Task: estimate the HSE result for AgAsO₂ [Pbca, orthorhombic].
Answer: magnetic moment 0.00 μB/atom

Task: estimate the r2SCAN+rVV10 result for Hf₅NiSb₃ [P6₃/mcm, hexagonal].
Answer: magnetic moment 0.00 μB/atom

Task: estimate the r2SCAN+rVV10 result for a neutral Mg vacancy in MgCdTe₂ [P4̄m2, tetragonal].
Answer: ΔM_tot per vacancy 0.00 μ_B

Task: estimate the HSE result for hafnium oxysulfide [P2₁3, cubic].
Answer: computed Eg (direct) 4.78 eV

Task: estimate the r²SCAN result for SrCdO₂ [Pnma, orthorhombic].
Answer: D_calc 6.37 g/cm3, energy relative to competing phases -7 meV per atom and energy of cohesion 4.26 eV per atom

Q: What does r2SCAN+rVV10 give for Sc₄TlS₂ [Cmcm, orthorhombic]?
A: The volume is 20.4 Å³ per atom.

Q: What does r2SCANh give for K₂AgAs [Cmcm, orthorhombic]?
A: The computed Eg (direct) is 2.08 eV, the computed band gap in the presence of spin-orbit coupling is 1.93 eV, the D_calc is 3.64 g/cm3 and the energy relative to competing phases is -39 meV per atom.

Q: What does r²SCAN give for the (102) surface of TbFeAl [Amm2]?
A: The γ_surf is 1.46 J/m2.

Q: What does r2SCAN+rVV10 give for KLi₂PTe₄ [I4̄2m, tetragonal]?
A: The D_calc is 4.00 g/cm3, the energy relative to competing phases is 56 meV per atom and the energy of cohesion is 2.87 eV per atom.

Task: estimate the r²SCAN result for YNiGe₃ [Cmmm, orthorhombic].
Answer: incompressibility 106 GPa

Q: What does GGA-PBEsol give for Zr₂GeTe [P6₃/mmc, hexagonal]?
A: The D_calc is 7.26 g/cm3, the energy relative to competing phases is -1 meV per atom and the density of states at the Fermi level is 0.28 per eV per atom.

Task: estimate the B3LYP result for Cu8Zn16InAl7S32 [I-42m].
Answer: magnetic moment 0.00 μB/atom

Task: estimate the r2SCAN+U result for Ti2VO5 [Cc].
Answer: volume 10.7 Å³ per atom

Task: estimate the HSE result for alpha-barium hexafluorozirconate.
Answer: computed Eg (direct) 8.80 eV

Task: estimate the r2SCANh result for YBi3Nb12O36 [Cm].
Answer: E_f -2.74 eV per atom

Q: What does the study of adsorption in HSE06+D4 (starting from r2SCAN+rVV10's structures) give for a (110)-oriented In₈As₇P surface [F4̄3m, cubic] (remark: on one of two sides that nearly tie)?
A: The O adsorption energy (HSE06+D4) is 0.95 eV, the S adsorption energy (HSE06+D4) is 0.13 eV and the HSE06+D4 adsorption energy difference (O minus S) is 0.829 eV.

Q: What does the study of a defect (r2SCAN, against HSE06's band edges, with one trapped carrier's self-interaction removed) give for Li substituting for Mg in MgPdF₆ [R3̄, rhombohedral]?
A: The energy of formation of the defect with the Fermi energy at the gap centre, in the growth limit that favours it is 0.90 eV.

Q: What does r²SCAN give for Pt₈In [I4/mmm, tetragonal]?
A: The E_f is -0.19 eV per atom.

Q: What does r2SCAN+U+rVV10 give for zinc tungstate [P2/c, monoclinic]?
A: The D_calc is 7.99 g/cm3 and the energy relative to competing phases is -72 meV per atom.
In experiments on it, the density is 7.87 g/cm³.

Task: estimate the r²SCAN result for Pd8Cu2In [C2/m].
Answer: volume 14.7 Å³ per atom

Task: estimate the HSE06+D3 result for Si₂S [Cmcm, orthorhombic].
Answer: computed Eg (direct) 0.59 eV, D_calc 2.38 g/cm3 and energy relative to competing phases 104 meV per atom

Q: What does r2SCAN+rVV10 give for AgMnVO4 [Pnma]?
A: The maximum on-site magnetic moment is 4.01 μ_B, the volume magnetization μ0M is 0.00 T and the energy gain of the FM state over the most stable alternative spin configuration is -14 meV per magnetic atom.

Q: What does r²SCAN give for Gd2Tl3Sn3 [Pmmm]?
A: The magnetic moment is 0.00 μB/atom.

Task: estimate the r2SCAN+U result for Mg₈V₅O₁₆ [C2/m, monoclinic].
Answer: incompressibility 154 GPa